Simulation summary

an isolated pair of neutral Li and Fe atoms, lowest electronic state found, head-on collision, by centre-of-mass energy / scalar-relativistic MP2 (remark: not checked against measurements) / classical turning point at 1000 eV: 0.2591 Å / classical turning point at 3000 eV: 0.1491 Å
(100) HfF4, reaction Hf(HCOO)2* + F* + HCOOH(g) → Hf(HCOO)3* + HF(g) at a top Hf atom (originally bonded to 6 F), lateral cell area of 1.52 nm² / HSE06-D3(BJ)//r2SCAN+rVV10 (remark: not checked against measurements) / energy of reaction for ligand uptake: -0.49 eV
amorphous HfO2 with 6.7 OH per nm², tricarbonyl(trimethylenemethane)ruthenium adsorbed, 1.19 nm² cell, gas at 10 Pa / transition-state theory on rev-vdW-DF2//r2SCAN+rVV10 (remark: not checked against measurements; one patch of a glass that a learned potential made) / log10 θ_mol,eq (fractional, non-reactive) at 250 °C: -7.3
a free-standing (001) film of 6 cation layers cut from polar orthorhombic (Pca21) ZrO2, polar axis c, with 2 HCl taken up on each face per 27 Å² cell, faces named by its polarization as cut / r2SCAN on r2SCAN+rVV10 geometries (remark: not checked against measurements) / E_rel of the parent crystal (reference: bulk monoclinic P21/c): 50.0 meV per cation
Cu6 cluster on freestanding monolayer MoS2 with one in 16 top S atoms missing, most stable cluster geometry obtained, surface reaction not included / rev-vdW-DF2 (remark: the same calculation in r2SCAN+rVV10 missed its lab check) / energy per metal atom referenced to the bulk phase of the metal: 1.00 eV / Eb/n relative to isolated gas-phase atoms (positive = bound): 2.59 eV
gaseous Zr(OEt)2, name: diethoxozirconium / ωB97X-D3(BJ) (remark: a ground state's spin is unsure) / Zr Hirshfeld charge: 0.36 e / Hirshfeld charge on each ethoxo ligand: -0.18 e
interstitial O2 in a-InGaZnO with In:Ga:Zn = 5:1:6, at a void-edge site hosting molecular O2 (S = 1) at q = 0, neither O coordinated to a metal / HSE06 (remark: a learned potential made the glass; not checked against measurements, and a related check on crystals missed; one site in one model) / charge-state transition level (0/2-) under the CBM: 0.20 eV / charge-state transition level (0/1-) under the CBM: 0.68 eV / charge-state transition level (1-/2-) under the CBM: -0.28 eV
amorphous In-Ga-Zn oxide (In:Ga:Zn = 4:1:1), O atom (of a hydroxyl; neighbours In at 2.07 Å (which has 5 O), In at 2.16 Å (6 O); H at 0.999 Å; 1.0 Å from the defect) at interstitial H (charge +1; as a hydroxyl; nearest metals In at 2.7 Å, In at 2.8 Å, In at 2.9 Å, In at 3.0 Å and In at 3.1 Å) / r2SCAN (remark: such values missed their lab check; a learned potential made the glass; includes a lasting rearrangement of the glass) / ¹⁷O quadrupole coupling constant (C_Q): -4.92 MHz / EFG tensor asymmetry: 0.72